Computed values

Compound & Symmetry & Theory & Electron-phonon coupling constant \\
\hline
HfTi2N3 & Immm, #71 & linear response in r²SCAN & 0.81 \\
Sc4Ni2InSi4 & C2/m, #12 & linear response in r²SCAN & 0.23 \\
LaMg4Pd & Pmma, #51 & linear response in r²SCAN & 0.47 \\
Sr2Mg16In & R3m, #160 & linear response in r²SCAN & 0.26 \\
ScPdIn & P-62m, #189 & linear response in r²SCAN & 0.45 \\
TaGe & Pnma, #62 & linear response in PBEsol & 1.23 \\
KCo2P2 & I4/mmm & linear response in PBEsol & 0.20 \\
WCoB & Pnma, #62 & linear response in PBEsol & 0.12 \\
V5Ga2C3 & R-3m, #166 & linear response in r²SCAN & 0.27 \\
MgTi4N5 & Immm & linear response in PBEsol & 0.59 \\
Zr3AlO & Cmcm, #63 & linear response in r²SCAN & 0.41 \\
V3GaC & Cmcm, #63 & linear response in r²SCAN & 0.51 \\